Computed values

amorphous InGaZnO_x (In/Ga/Zn molar ratio 2/3/1), O atom (neighbours Ga at 1.84 Å (which has 5 O), Zn at 2.00 Å (5 O), In at 2.20 Å (5 O), In at 2.20 Å (6 O); 2.96 Å from the defect) at an O vacancy (charge +1; the missing O was bonded to 2 In and 2 Ga; nearest metals In at 2.0 Å, In at 2.4 Å, Ga at 2.4 Å, Ga at 2.7 Å and Zn at 3.1 Å)
functional: HSE06 on r2SCAN geometries
remark: not checked against measurements; a learned potential made the glass; it may ionize in a larger cell; this form is never the stable one in HSE06
isotropic ¹⁷O hyperfine coupling: -57.5 MHz
principal ¹⁷O hyperfine value (smallest in size): -50.1 MHz
principal ¹⁷O hyperfine value (middle in size): -50.1 MHz
principal ¹⁷O hyperfine value (largest in size): -72.2 MHz

adsorbate-free W(100), one impact of a neutral 15 eV He atom, normal incidence, impact parameters 1.16 and 1.63 Å to two top-layer W atoms, slab at 0 K, depth measured from the topmost host atom, positive inward
functional: r2SCAN molecular dynamics
remark: one trajectory, not a mean
kinetic energy of the projectile (at 58.7 fs): 9.57 eV

non-crystalline InGaZnO$_4$, 12 non-hydroxyl O atoms (those within 4 Å of the defect) at interstitial H (charge -1; as a hydroxyl; nearest metals Zn at 2.2 Å, Zn at 2.3 Å, Ga at 2.4 Å, In at 2.7 Å and In at 3.0 Å)
functional: r2SCAN
remark: not checked against measurements; a learned potential made the glass; it may ionize in a larger cell; metals trap two of the electrons, and in HSE06 such forms are almost never as stable as charge +1; includes a lasting rearrangement of the glass; without the cell's charged background, about 0.2 eV higher per unit of positive charge
mean initial-state O 1s binding-energy shift (relative to the same atoms without the defect): -0.02 eV

WF$_6$ on 4H-polytype SiC(0001) whose top Si atoms each carry one OH, molecular adsorbate, areal density 1.02 nm⁻²
functional: RPBE-D3//r2SCAN+rVV10
remark: not checked against measurements; an idealized termination
adsorption energy (negative if bound): -0.28 eV

decomposition of adsorbed Al(acac) to adsorbed Al and adsorbed acac on the (111) surface of copper, acac: acetylacetonate
functional: rev-vdW-DF2
remark: this method missed its lab check
activation barrier from the adsorbed reactant: 2.34 eV

O vacancy with added H near the amorphous Al$_2$O$_3$/amorphous InGa$_3$Zn$_2$O$_8$ interface, z = 5.2 Å into amorphous Al$_2$O$_3$, with z = 0 at interface 1
functional: HSE06
remark: one site in one model; the passivant doesn't stay bonded at the defect
net spin moment (charge state +3): 0.00 μB
length of the H atom's shortest bond, to O (charge state +3): 1.003 Å
intrinsic atomic orbital (IAO) charge of the H atom (charge state +3): 0.39 e

Pca2_1 ZrO$_2$:(Gd,Si) with 6.25% Gd and 3.12% Si on the cation sublattice and 1.56% charge-compensating V_O on the O sublattice, fully relaxed, single Zr$_{29}$Gd$_2$SiO$_{63}$ SQS
functional: HSE06
remark: not checked against measurements; 4f levels left out
calculated band gap (counting any defect levels): 5.30 eV

adatom of H on free-standing monolayer WS2 (2H) under 2% biaxial compression
functional: rev-vdW-DF2
remark: not checked against measurements
formation energy when neutral (from H2 gas): 1.89 eV